## calcium iron osmium oxide Ca2FeOsO6 (#29)
r²SCAN+U with independent particles and r²SCAN+U's gap, at long wavelengths results
static birefringence Δn (IPA): 0.167
zero-frequency IPA refractive index n(0): 2.64

## K6(XeO6)(O2) (P-1)
r²SCAN with independent particles and G0W0's gap, at long wavelengths results
static birefringence Δn (IPA): 0.043
zero-frequency IPA refractive index n(0): 1.58

## Ge5S6 (#12)
r²SCAN+D4 with independent particles and HSE06's gap, at long wavelengths results
static birefringence Δn (IPA): 0.354
zero-frequency IPA refractive index n(0): 2.59

## Cd2AsI (#31)
r²SCAN+rVV10 with independent particles and HSE06's gap, at long wavelengths results
static birefringence Δn (IPA): 0.484
zero-frequency IPA refractive index n(0): 2.84

## tantalum vanadium oxide Ta2V4O9 (#2)
r²SCAN+U with independent particles and r²SCAN+U's gap, at long wavelengths results
static birefringence Δn (IPA): 0.141
zero-frequency IPA refractive index n(0): 2.66

## LiMg6Ga2AlTe9 (#13)
r²SCAN+rVV10 with independent particles and HSE06's gap, at long wavelengths results
static birefringence Δn (IPA): 0.093
zero-frequency IPA refractive index n(0): 2.51

## Zn2SnSeSCl4 (#54)
r²SCAN+rVV10 with independent particles and HSE06's gap, at long wavelengths results
static birefringence Δn (IPA): 0.020
zero-frequency IPA refractive index n(0): 2.04

## magnesium mercury telluride Mg2HgTe3 (#9)
r²SCAN+rVV10 with independent particles and HSE06's gap, at long wavelengths results
static birefringence Δn (IPA): 0.024
zero-frequency IPA refractive index n(0): 2.57

## Zn7Al2O14H14Br6F4 (#2)
r²SCAN+rVV10 with independent particles and HSE06's gap, at long wavelengths results
static birefringence Δn (IPA): 0.733
zero-frequency IPA refractive index n(0): 1.91

## alpha-SnWO4
r²SCAN+U with independent particles and r²SCAN+U's gap, at long wavelengths results
static birefringence Δn (IPA): 0.239
zero-frequency IPA refractive index n(0): 2.59

## MgHgAuAlO4 (#10)
r²SCAN with independent particles and HSE06's gap, at long wavelengths results
static birefringence Δn (IPA): 0.172
zero-frequency IPA refractive index n(0): 2.55

## TbCuO3 (Pnma)
r²SCAN+U with independent particles and r²SCAN+U's gap, at long wavelengths results
static birefringence Δn (IPA): 0.213
zero-frequency IPA refractive index n(0): 3.37